First-principles data

Calculations on the reaction O-H* + Ru(EtCp)2 → O-Ru(EtCp)* + EtCpH (Ru(EtCp)2 = bis(ethylcyclopentadienyl)ruthenium) at a full inhibitor layer of bis(dimethylamino)dimethylsilane (bound by SiMe2(NMe2)2 + H* → SiC4H12N* + C2H7N; 2.0 per nm²) on β-Si3N4(0001) with 6.0 OH and 6.0 NH per nm² (1.50 nm² cell, gas at 10 Pa) with transition-state theory on HSE06-D3(BJ)//r2SCAN+rVV10 (remark: not checked against measurements; from a constrained structure, not a true saddle; the slab has a lower form; with estimated vibrations) yield an Arrhenius activation energy referenced to the adsorbed state at 250 °C of 4.42 eV, a decadic logarithm of the rate coefficient in s⁻¹ for reaction out of the adsorbed state at 250 °C of -29.4 and a log10 of the reaction probability per impingement at T = 250 °C of -42.3.
Calculations on the reaction aniline → NHPh* + H* (by N-H scission) on bare amorphous Al2O3 (1.11 nm² cell, gas at 10 Pa) with transition-state theory on ωB97M-V//r2SCAN+rVV10 (remark: r2SCAN+rVV10 missed its lab check on sticking probabilities; one patch of a glass that a learned potential made) yield an Arrhenius activation energy referenced to the adsorbed state at 250 °C of 0.99 eV, a decadic logarithm of the rate coefficient in s⁻¹ for reaction out of the adsorbed state at 250 °C of 3.7, a log10(k_−1/s⁻¹) for the reverse step at 250 °C of 3.5 and a log10 of the forward turnover frequency in s⁻¹ at 250 °C, neglecting the reverse reaction of 3.7.
With transition-state theory on optB88-vdW//r2SCAN+rVV10, we obtain for the reaction O-H* + Si2Cl6 → O-Si(SiCl3)Cl2* + HCl at a full inhibitor layer of (dimethylamino)trimethylsilane (bound by SiMe3(NMe2) + H* → SiC3H9* + C2H7N; 0.7 per nm²) on methylated amorphous SiO2 as a model for SiOCH, with 2.8 Si–CH3 nm⁻² and 1.4 OH nm⁻² (1.45 nm² surface unit cell, gas-phase pressure of 10 Pa) (remark: not checked against measurements; one patch of a glass that a learned potential made; the slab may have a lower form; with estimated vibrations) an Arrhenius activation energy referenced to the adsorbed state at 400 °C of 1.35 eV, a decadic logarithm of the rate coefficient in s⁻¹ for reaction out of the adsorbed state at 400 °C of 1.5, a log10(k_−1/s⁻¹) for the reverse step at 400 °C of 1.8, a −k_B d ln k_des/d(1/T) of the gaseous product at 400 °C of 0.27 eV, a log10 of the desorption rate constant of the gaseous product in s⁻¹ at 400 °C of 12.4 and a log10 of the reaction probability per impingement at T = 400 °C of -11.1.
Calculations on the reaction O-H* + HfCp2Me2 → O-Hf(C5H5)2Me* + CH4 (HfCp2Me2 = bis(cyclopentadienyl)dimethylhafnium) at a full inhibitor layer of bis(dimethylamino)dimethylsilane (bound by SiMe2(NMe2)2 + H* → SiC4H12N* + C2H7N; 1.7 per nm²) on OH-terminated amorphous HfO2 (6.7 OH nm⁻²) (1.19 nm² surface unit cell, gas-phase pressure of 10 Pa) with transition-state theory on HSE06-D3(BJ)//r2SCAN+rVV10 (remark: not checked against measurements; one patch of a glass that a learned potential made; with estimated vibrations) yield an Arrhenius activation energy referenced to the adsorbed state at 250 °C of 2.03 eV, a decadic logarithm of the rate coefficient in s⁻¹ for reaction out of the adsorbed state at 250 °C of -8.3, a log10(k_−1/s⁻¹) for the reverse step at 250 °C of -7.7 and a log10 of the reaction probability per impingement at T = 250 °C of -20.0.
With transition-state theory on r2SCAN+rVV10, we obtain for the reaction [C6H5N]H* + HfCp2Me2 → [C6H5N]Hf(C5H5)2Me* + CH4 (HfCp2Me2 = bis(cyclopentadienyl)dimethylhafnium) at a full inhibitor layer of aniline (bound by aniline → C6H6N* + ½ H2; 2.0 per nm²) on bare W(110) (1.48 nm² cell, gas at 10 Pa) (remark: not checked against measurements; with estimated vibrations) an Arrhenius activation energy referenced to the adsorbed state at 250 °C of 0.65 eV, a log10(A / s⁻¹) for the reaction from the adsorbed state at 250 °C of 10.0, a decadic logarithm of the rate coefficient in s⁻¹ for reaction out of the adsorbed state at 250 °C of 3.7, a log10(k_−1/s⁻¹) for the reverse step at 250 °C of -5.9 and a log10 of the reaction probability per impingement at T = 250 °C of -5.6.
With transition-state theory on rev-vdW-DF2//r2SCAN+rVV10, we obtain for the reaction HfI4 → HfI3* + I* at a full inhibitor layer of ethanol (bound by EtOH → C2H5O* + ½ H2; 5.7 per nm²) on pristine Ru(0001) (1.57 nm² surface unit cell, gas-phase pressure of 10 Pa) (remark: not checked against measurements; from a constrained structure, not a true saddle; includes a rearrangement of the surface; other bonds change too; the inhibitors move aside, over an unknown barrier; the top may be a constrained point on the way into the layer; with estimated vibrations) an Arrhenius activation energy referenced to the adsorbed state at 250 °C of 1.27 eV, a decadic logarithm of the rate coefficient in s⁻¹ for reaction out of the adsorbed state at 250 °C of 1.1 and a log10 of the reaction probability per impingement at T = 250 °C of -13.0.
Calculations on the reaction SiMe3(NMe2) → C5H14NSi* + H* (by C-H scission; SiMe3(NMe2) = (dimethylamino)trimethylsilane) on pristine Pt(111) (1.07 nm² surface unit cell, gas-phase pressure of 10 Pa) with transition-state theory on r2SCAN+rVV10 (remark: this method missed its lab check on sticking probabilities; its electronic state is in doubt) yield an Arrhenius activation energy referenced to the adsorbed state at 250 °C of 0.42 eV, a log10(A / s⁻¹) for the reaction from the adsorbed state at 250 °C of 11.7, a decadic logarithm of the rate coefficient in s⁻¹ for reaction out of the adsorbed state at 250 °C of 7.6, a log10(k_−1/s⁻¹) for the reverse step at 250 °C of 4.3 and a log10 of the reaction probability per impingement at T = 250 °C of 0.0.
With transition-state theory on r2SCAN+rVV10, we obtain for the reaction [C4H9S]* + Mo(NMe2)4 → NMe2* + [C4H9S]Mo(NMe2)3 (Mo(NMe2)4 = tetrakis(dimethylamido)molybdenum) at a full inhibitor layer of butanethiol (bound by BuSH → C4H9S* + ½ H2; 5.6 per nm²), less one molecule per cell, on pristine (100) surface of TiN (1.78 nm² surface unit cell, gas-phase pressure of 10 Pa) (remark: not checked against measurements; from a constrained structure, not a true saddle; its electronic state is in doubt; the reference layer relaxed to a lower form; with estimated vibrations) an Arrhenius activation energy referenced to the adsorbed state at 250 °C of 3.68 eV, a log10(A / s⁻¹) for the reaction from the adsorbed state at 250 °C of 8.0, a decadic logarithm of the rate coefficient in s⁻¹ for reaction out of the adsorbed state at 250 °C of -27.5 and a log10 of the reaction probability per impingement at T = 250 °C of -40.7.
Calculations on the reaction HfCp(NMe2)3 → Hf(C5H5)(NMe2)2* + NMe2* (HfCp(NMe2)3 = (cyclopentadienyl)tris(dimethylamido)hafnium) at a full inhibitor layer of butanethiol (bound by BuSH → C4H9S* + ½ H2; 6.1 per nm²) on pristine Cu(111) (1.48 nm² surface unit cell, gas-phase pressure of 10 Pa) with transition-state theory on r2SCAN+rVV10 (remark: not checked against measurements; a surface atom is drawn up, over an unknown barrier; from a constrained structure, not a true saddle; includes a rearrangement of the surface; the inhibitors move aside, over an unknown barrier; with estimated vibrations) yield an Arrhenius activation energy referenced to the adsorbed state at 250 °C of 3.21 eV, a log10(A / s⁻¹) for the reaction from the adsorbed state at 250 °C of 9.8, a decadic logarithm of the rate coefficient in s⁻¹ for reaction out of the adsorbed state at 250 °C of -21.1 and a log10 of the reaction probability per impingement at T = 250 °C of -36.7.
Calculations on the reaction benzotriazole → C6H4N3* + H* (by C-H scission) on pristine Mo(110) (1.12 nm² surface unit cell, gas-phase pressure of 10 Pa) with transition-state theory on r2SCAN+rVV10 (remark: this method missed its lab check on sticking probabilities; with estimated vibrations) yield an Arrhenius activation energy referenced to the adsorbed state at 250 °C of 0.68 eV, a log10(A / s⁻¹) for the reaction from the adsorbed state at 250 °C of 13.3, a decadic logarithm of the rate coefficient in s⁻¹ for reaction out of the adsorbed state at 250 °C of 6.8, a log10(k_−1/s⁻¹) for the reverse step at 250 °C of 3.6 and a log10 of the reaction probability per impingement at T = 250 °C of 0.0.